- ThTiBr$_4$Cl$_4$ (#5): r2SCAN+rVV10 formation energy -1.87 eV per atom
- RbBiB$_2$O$_6$ (#40): r2SCAN, of the electrons alone, at long wavelengths refractive index 1.873, birefringence 0.123